Calculated properties

We ran r2SCAN+rVV10 on a surface Al atom (bonded to 5 O, and to N of the adsorbate; 1.8 Å below the adsorbate-free surface's top heavy atom) beside intact adsorbed SiH(NMe2)3 on am-Al₂O₃ with a surface OH concentration of 7.2 per nm² (0.90 nm⁻² coverage) (remark: one small patch, and a learned potential made the glass; the surface is metastable, as it has a lower form) and found that its shortest Al-O bond distance is 1.82 Å, its longest Al–O bond length is 2.24 Å and its aluminum–nitrogen bond distance to the adsorbate is 2.14 Å.